DFT results

PdAu5Zn4 in Cmmm, on the lattice of PdAu5Cu4 by PET-OMat-S (machine-learned potential) => modulus of rigidity (Hill average) 28.49 GPa, Hill Young's modulus E_H 80.92 GPa, isotropic Poisson ratio (VRH) 0.420, longitudinal wave speed c_L in a polycrystal 3.746 km/s, polycrystalline shear wave velocity 1.389 km/s, θ_D from elastic constants 189.5 K
monoclinic NiPdCo4 in Cm, #8 by MACE-MPA-0 (machine-learned potential) => modulus of rigidity (Hill average) 97.35 GPa, Hill Young's modulus E_H 249.8 GPa, isotropic Poisson ratio (VRH) 0.283, longitudinal wave speed c_L in a polycrystal 5.855 km/s, polycrystalline shear wave velocity 3.222 km/s, θ_D from elastic constants 469.2 K
Mn2Pb3Se3Te2 in R-3m by PET-OMat-S (machine-learned potential) => modulus of rigidity (Hill average) 19.08 GPa, Hill Young's modulus E_H 50.38 GPa, elastic stiffness c11 62.10 GPa, elastic stiffness c12 34.20 GPa, elastic stiffness c13 38.42 GPa, elastic stiffness c33 78.51 GPa
trigonal MgMnPbF6 in P312, #149 by PET-OMat-S (machine-learned potential) => modulus of rigidity (Hill average) 25.84 GPa, Hill Young's modulus E_H 68.27 GPa, elastic stiffness c11 104.9 GPa, elastic stiffness c12 52.75 GPa, elastic stiffness c13 49.20 GPa, elastic stiffness c33 72.44 GPa
trigonal GaZn2Ca3 in P-3m1, #164 by MACE-MPA-0 (machine-learned potential) => modulus of rigidity (Hill average) 23.70 GPa, Hill Young's modulus E_H 56.53 GPa, elastic stiffness c11 65.29 GPa, elastic stiffness c12 15.33 GPa, elastic stiffness c13 11.51 GPa, elastic stiffness c33 68.72 GPa
monoclinic Al2GaScN4 in C2/m, #12 by SevenNet-0 (machine-learned potential) => modulus of rigidity (Hill average) 130.5 GPa, Hill Young's modulus E_H 328.3 GPa, isotropic Poisson ratio (VRH) 0.257, longitudinal wave speed c_L in a polycrystal 9.004 km/s, polycrystalline shear wave velocity 5.146 km/s, θ_D from elastic constants 804.9 K
orthorhombic CuNiY in Pmma, #51 by SevenNet-0 (machine-learned potential) (remark: doubtful: it relaxed to a cell whose proportions differ from the given one's by over 8%) => modulus of rigidity (Hill average) 16.84 GPa, Hill Young's modulus E_H 47.38 GPa, isotropic Poisson ratio (VRH) 0.407, longitudinal wave speed c_L in a polycrystal 4.000 km/s, polycrystalline shear wave velocity 1.585 km/s, θ_D from elastic constants 206.2 K
tetragonal NiPd2CuFe4 in P4/mmm, #123 by MACE-MPA-0 (machine-learned potential) => modulus of rigidity (Hill average) 59.00 GPa, Hill Young's modulus E_H 156.9 GPa, elastic stiffness c11 257.8 GPa, elastic stiffness c12 61.03 GPa, elastic stiffness c13 127.7 GPa, elastic stiffness c33 239.2 GPa
SrPdCl6 in R-3 by SevenNet-l3i5 (machine-learned potential) => modulus of rigidity (Hill average) 4.60 GPa, Hill Young's modulus E_H 12.79 GPa, elastic stiffness c11 29.44 GPa, elastic stiffness c12 14.64 GPa, elastic stiffness c13 14.89 GPa, elastic stiffness c33 26.67 GPa
tetragonal CdZn7Ba2 in P-4m2, #115 by PET-OMat-S (machine-learned potential) (remark: doubtful: it relaxed to a cell whose proportions differ from the given one's by over 8%) => modulus of rigidity (Hill average) 13.47 GPa, Hill Young's modulus E_H 36.13 GPa, elastic stiffness c11 53.80 GPa, elastic stiffness c12 29.64 GPa, elastic stiffness c13 31.15 GPa, elastic stiffness c33 50.11 GPa
Ag5Cd2 in P-1 by PET-MAD-S 1.6 (machine-learned potential) => modulus of rigidity (Hill average) 22.11 GPa, Hill Young's modulus E_H 60.45 GPa, isotropic Poisson ratio (VRH) 0.367, longitudinal wave speed c_L in a polycrystal 3.260 km/s, polycrystalline shear wave velocity 1.493 km/s, θ_D from elastic constants 190.2 K
TiNi3Si2 in C2/m by PET-OMat-S (machine-learned potential) => modulus of rigidity (Hill average) 66.21 GPa, Hill Young's modulus E_H 176.1 GPa, isotropic Poisson ratio (VRH) 0.330, longitudinal wave speed c_L in a polycrystal 6.494 km/s, polycrystalline shear wave velocity 3.273 km/s, θ_D from elastic constants 470.3 K